Task: estimate the MACE-MPA-0 (machine-learned potential) result for the (11-20) facet of rhombohedral CdZnS2 (R3m, No. 160) (4.0 Å thin film).
Answer: surface energy 0.25 J/m2

Q: What does optB88-vdW give for the (001) facet of orthorhombic Ni2Cu3 (Immm, No. 71) (6.2 Å thin film) (remark: doubtful: it includes the strain energy of another functional's geometry)?
A: The surface energy is 1.80 J/m2.

Task: estimate the LDA result for the (11-20) facet of trigonal GaAlN2 (P3m1, No. 156) (7.9 Å thin film) (remark: doubtful: it includes the strain energy of another functional's geometry).
Answer: surface energy 2.27 J/m2

Task: estimate the PET-MAD-S 1.6 (machine-learned potential) result for the (100) facet of monoclinic Ti2WSi6 (C2/m, No. 12) (8.1 Å thin film).
Answer: surface energy 1.60 J/m2

Q: What does CHGNet 0.3.0 (machine-learned potential) give for the (11-20) facet of hexagonal Y2Sc2Si3 (P-6m2, No. 187) (4.7 Å thin film)?
A: The surface energy is 0.80 J/m2.

Q: What does MACE-MPA-0 (machine-learned potential) give for the (100) facet of monoclinic AgAl6 (C2/m, No. 12) (8.7 Å thin film)?
A: The surface energy is 0.95 J/m2.

Task: estimate the PBE+D3(BJ) result for the (11-20) facet of trigonal GaAl2PAs2 (P3m1, No. 156) (4.0 Å thin film) (remark: doubtful: it includes the strain energy of another functional's geometry).
Answer: surface energy 0.79 J/m2

Q: What does GGA-PBE give for the (110) facet of Nowotny–Juza lithium zinc nitride (10.4 Å thin film)?
A: The surface energy is 1.00 J/m2.

Task: estimate the PET-OMAD-S (machine-learned potential) result for the (11-20) facet of rhombohedral PtCuAl4 (R-3m, No. 166) (8.2 Å thin film).
Answer: surface energy 1.43 J/m2

In the lab, Bi (phase not stated) shows a mean surface energy of 0.5 J/m² (513 K).
Q: What does GGA-PBE give for the (0001) facet of α-elemental bismuth (15.3 Å thin film) (remark: doubtful: it includes the strain energy of another functional's geometry)?
A: The surface energy is 0.16 J/m2.

Q: What does PW91 give for the (111) facet of Cu3Au-type MnPt3 (11.2 Å thin film) (remark: doubtful: it includes the strain energy of another functional's geometry)?
A: The surface energy is 1.75 J/m2.

Q: What does PET-MAD-S 1.6 (machine-learned potential) give for the (010) facet of monoclinic Cs2HfS3 (P2_1/m, No. 11) (7.7 Å thin film)?
A: The surface energy is 0.18 J/m2.

Q: What does GGA-PBE give for the (100) facet of orthorhombic WMoN2 (Imm2, No. 44) (5.7 Å thin film)?
A: The surface energy is 1.76 J/m2.

Q: What does GGA-PBE give for the (001) facet of cubic strontium disilicide (P4_332, No. 212) (4.9 Å thin film)?
A: The surface energy is 0.80 J/m2.

Task: estimate the GGA-PBE result for the (100) facet of gamma-Nb4N3 (I4/mmm, No. 139) (10.9 Å thin film) (remark: doubtful: it includes the strain energy of another functional's geometry).
Answer: surface energy 1.55 J/m2

Task: estimate the optB88-vdW result for the (010) facet of orthorhombic ZrGeSi (Fdd2, No. 43) (6.8 Å thin film) (remark: doubtful: it includes the strain energy of another functional's geometry).
Answer: surface energy 1.73 J/m2

Task: estimate the MACE-MPA-0 (machine-learned potential) result for the (100) surface of FeCo2Ni2 (C2/m) (10.6 Å film).
Answer: surface energy 2.41 J/m2

Q: What does r²SCAN give for the (0001) facet of hexagonal lanthanum trichloride (4.4 Å thin film)?
A: The surface energy is 0.18 J/m2.

Task: estimate the GGA-PBE result for the (0001) facet of hexagonal MoRu3 (P6_3/mmc, No. 194) (4.3 Å thin film) (remark: doubtful: it includes the strain energy of another functional's geometry).
Answer: surface energy 2.36 J/m2

Q: What does PET-MAD-S 1.6 (machine-learned potential) give for the (010) facet of marcasite-type ruthenium diantimonide (16.7 Å thin film)?
A: The surface energy is 1.26 J/m2.

Q: What does r²SCAN+SOC give for the (100) facet of monoclinic Ru5Rh2 (C2/m, No. 12) (8.8 Å thin film) (remark: doubtful: it includes the strain energy of another functional's geometry)?
A: The surface energy is 2.85 J/m2.

Task: estimate the r²SCAN result for the (010) surface of PdNiSi2 (Pmn21) (10.7 Å film).
Answer: surface energy 1.77 J/m2

Q: What does r²SCAN give for the (100) facet of monoclinic Cd2Sn3O8 (C2/m, No. 12) (10.6 Å thin film)?
A: The surface energy is 0.63 J/m2.

Task: estimate the PET-MAD-S 1.6 (machine-learned potential) result for the (100) surface of SnSb (P4/mmm) (9.3 Å film).
Answer: surface energy 0.38 J/m2

Task: estimate the SevenNet-0 (machine-learned potential) result for the (100) facet of orthorhombic TaRuO4 (Cmmm, No. 65) (9.6 Å thin film).
Answer: surface energy 1.26 J/m2

Q: What does GGA-PBE give for the (001) facet of orthorhombic TaNb2CN2 (Immm, No. 71) (18.9 Å thin film)?
A: The surface energy is 1.66 J/m2.

Q: What does r²SCAN give for the (11-20) facet of rhombohedral Ga4AlP2As3 (R3m, No. 160) (5.9 Å thin film) (remark: doubtful: it includes the strain energy of another functional's geometry)?
A: The surface energy is 0.85 J/m2.

Task: estimate the GGA-PBE result for the (010) facet of alpha-divanadium pentoxide (17.3 Å thin film) (remark: doubtful: it includes the strain energy of another functional's geometry).
Answer: surface energy 0.47 J/m2

When Y2O3 (cubic, Ia-3) is measured, the mean surface energy is 1.66 J/m² (surface enthalpy).
Q: What does SevenNet-l3i5 (machine-learned potential) give for the (0001) facet of rhombohedral yttrium sesquioxide (R-3c, No. 167) (15.2 Å thin film)?
A: The surface energy is 1.27 J/m2.

When TiO2 (rutile, P42/mnm) is measured, the mean surface energy is 2.2 J/m² (anhydrous surface).
Task: estimate the LDA result for the (001) surface of TiO2(B) (C2/m) (12.7 Å film) (remark: doubtful: it includes the strain energy of another functional's geometry).
Answer: surface energy 0.80 J/m2

Q: What does MACE-MPA-0 (machine-learned potential) give for the (10-10) facet of hexagonal lithium chloride (P6_3mc, No. 186) (6.8 Å thin film)?
A: The surface energy is 0.19 J/m2.

Task: estimate the GGA-PBEsol result for the (001) facet of B1 indium mononitride (9.4 Å thin film) (remark: doubtful: it includes the strain energy of another functional's geometry).
Answer: surface energy 0.96 J/m2